DFT results

Compound, Case, Method, Remark, Result
"C-substituted AlAs (F-43m, 1.56% C occupancy on the Al site, 3.4×10²⁰ cm⁻³)", "regularly spaced neutral dopants, constrained to the pristine r2SCAN cell, no SO coupling", TASK on r²SCAN geometries, not checked against measurements, "conduction band velocity renormalization v/v_undoped at the nominal Fermi level for one electron per dopant (corrected for Brillouin-zone folding) 0.80; Bloch character of the unfolded conduction band at the filling level for one electron per dopant atom 76 %; contribution of carbon orbitals to the conduction band at the hypothetical Fermi surface for one electron per dopant 11 %; percentage contribution of the replaced atom to the undoped conduction band, at the level it would fill to if each dopant gave one electron 0.9 %"
Zn2SnO4 (P4122) with F on 6.25% of the O sites (3.1×10²¹ cm⁻³), "periodic array of neutral dopants, site beside 3 Zn and 1 Sn, at the undoped r2SCAN lattice, site symmetry 1, no spin-orbit coupling", LAK on r²SCAN geometries, "not checked against measurements; another form is close in energy, and other methods may prefer it", "zone-folding-corrected Fermi velocity ratio v_F(doped)/v_F(undoped band) 0.96; retained spectral weight (unfolded band, Fermi surface) 94 %; fluorine admixture in the band at the Fermi energy 3.3 %; site-projected band weight at the Fermi surface (replaced atom, before doping) 3.4 %"
"zinc-blende SiC (3C, F-43m) with 3.12% S substitution on the Si sublattice (1.5×10²¹ dopants/cm³)", "periodically repeated neutral impurity with 3m point symmetry, at the pure host's r2SCAN lattice constants, SOC not included", LAK on r²SCAN geometries, not checked against measurements, "conduction band velocity renormalization v/v_undoped at the nominal Fermi level for one electron per dopant (corrected for Brillouin-zone folding) 0.75; Bloch character of the unfolded conduction band at the filling level for one electron per dopant atom 52 %; contribution of sulfur orbitals to the conduction band at the hypothetical Fermi surface for one electron per dopant 16 %; percentage contribution of the replaced atom to the undoped conduction band, at the level it would fill to if each dopant gave one electron 2.3 %"
2H-MoS2 (P63/mmc) with a substitutional Se_S density of 3.7×10²⁰ cm⁻³ (1% of the S sublattice), "layered bulk, periodic dopants (q = 0), undoped r2SCAN+rVV10 cell, w/o SOC", LAK on r²SCAN+rVV10 geometries, not checked against measurements, "conduction band velocity renormalization v/v_undoped at the nominal Fermi level for one electron per dopant (corrected for Brillouin-zone folding) 1.01; Bloch character of the unfolded conduction band at the filling level for one electron per dopant atom 100 %; contribution of selenium orbitals to the conduction band at the hypothetical Fermi surface for one electron per dopant 0.4 %; percentage contribution of the replaced atom to the undoped conduction band, at the level it would fill to if each dopant gave one electron 0.3 %"
"Bi-substituted InSb (F-43m, 6.25% Bi occupancy on the Sb site, 9.0×10²⁰ cm⁻³)", "regular array of uncharged dopant atoms, r2SCAN+rVV10-optimized cell of the undoped host, spin-orbit effects omitted", r2SCAN, not checked against measurements, "conduction band velocity renormalization v/v_undoped at the nominal Fermi level for one electron per dopant (corrected for Brillouin-zone folding) 1.01; Bloch character of the unfolded conduction band at the filling level for one electron per dopant atom 98 %; contribution of bismuth orbitals to the conduction band at the hypothetical Fermi surface for one electron per dopant 2.9 %; percentage contribution of the replaced atom to the undoped conduction band, at the level it would fill to if each dopant gave one electron 2.9 %"